{"formula": "CsNO2", "sg": "Amm2, #38", "xc": "r2SCAN", "remark": "doubtful", "electron effective mass m* [m0]": 2.62}
{"formula": "CaAgSeCl", "sg": "R-3m, #166", "case": "-1.5% biaxial strain parallel to (0001)", "xc": "TASK", "computed minimum direct band gap [eV]": 2.772}
{"formula": "Na2YAgIBr5", "sg": "P1", "xc": "MACE-MPA-0 (machine-learned potential)", "volume per atom [Å3/atom]": 35.0}
{"formula": "Cs2Li2Cd2Te3Se", "sg": "C2, #5", "xc": "PET-OMat-S (machine-learned potential)", "B_0 [GPa]": 18}
{"formula": "Ca2PtAuP2", "sg": "P-6m2, #187", "xc": "HISS+SOC", "remark": "without LO-TO splitting", "highest Γ-point phonon frequency [1/cm]": 301}
{"formula": "BaLaCoS4", "sg": "I4mm, #107", "xc": "r2SCAN", "density of states within about 0.2 eV of the Fermi energy [states/eV per atom]": 0.251}
{"formula": "Al2NP", "sg": "P3m1, #156", "case": "(11-20)-plane biaxial strain: +1.6%, cell clamped out of plane", "xc": "GAM", "elastic strain energy [meV atom⁻¹]": 6.333, "avg. in-plane stress (+ = tension) [GPa]": 4.124}
{"formula": "K2Li2ThO4", "sg": "C2/m, #12", "xc": "PBEsol", "static dielectric constant κ": 10.2}